Simulation summary

crystal & space group & system & theory & remark & result \\
\hline
Zn2SnO4 & P4122 & Ge on Sn's site & r2SCAN & this charge state isn't settled & r$_{min}$(Ge–O), charge state q = +1 1.87 Å; Ge off-site displacement, q = +1 0.03 Å \\
alpha-quartz silicon(IV) oxide & P3$_2$21, #154 & germanium-for-silicon substitution (GeSi) & DD-RSH-CAM & this charge state isn't settled & r$_{min}$(Ge–O), charge state q = +1 1.67 Å; Ge off-site displacement, q = +1 0.23 Å; r$_{min}$(Ge–O), charge state q = 0 1.70 Å; Ge off-site displacement, q = 0 0.05 Å; r$_{min}$(Ge–O), charge state q = -2 1.78 Å; Ge off-site displacement, q = -2 0.47 Å \\
cuprite red copper oxide & - & germanium-for-copper substitution (GeCu) & HSE06 & - & r$_{min}$(Ge–O), charge state q = +1 1.95 Å; Ge off-site displacement, q = +1 0.66 Å; r$_{min}$(Ge–O), charge state q = -1 1.73 Å; Ge off-site displacement, q = -1 0.49 Å \\
alpha-gallium sesquioxide & R$\bar{3}$c, #167 & germanium-for-gallium substitution (GeGa) & r2SCAN & - & r$_{min}$(Ge–O), charge state q = +1 1.87 Å; Ge off-site displacement, q = +1 0.07 Å \\
hafnium zirconate & P$\bar{1}$, #2 & germanium-for-hafnium substitution (GeHf), an ordered alloy & r2SCAN & - & r$_{min}$(Ge–O), charge state q = +2 1.84 Å; Ge off-site displacement, q = +2 0.25 Å; r$_{min}$(Ge–O), charge state q = +1 1.86 Å; Ge off-site displacement, q = +1 0.24 Å; r$_{min}$(Ge–O), charge state q = 0 1.87 Å; Ge off-site displacement, q = 0 0.23 Å \\
wurtzite beryllium monoxide & P6$_3$mc, #186 & germanium-for-beryllium substitution (GeBe) & DD-RSH-CAM & - & r$_{min}$(Ge–O), charge state q = +2 1.73 Å; Ge off-site displacement, q = +2 0.03 Å; r$_{min}$(Ge–O), charge state q = 0 1.96 Å; Ge off-site displacement, q = 0 0.07 Å; r$_{min}$(Ge–O), charge state q = -1 2.00 Å; Ge off-site displacement, q = -1 0.28 Å \\
tetragonal lead(II) titanate & - & germanium-for-lead substitution (GePb) & HSE06 & - & r$_{min}$(Ge–O), charge state q = +2 1.78 Å; Ge off-site displacement, q = +2 1.36 Å; r$_{min}$(Ge–O), charge state q = 0 2.09 Å; Ge off-site displacement, q = 0 0.47 Å \\
zircon-type hafnium(IV) silicate & - & germanium-for-silicon substitution (GeSi) & r2SCAN & this charge state isn't settled & r$_{min}$(Ge–O), charge state q = +1 1.72 Å; Ge off-site displacement, q = +1 0.14 Å \\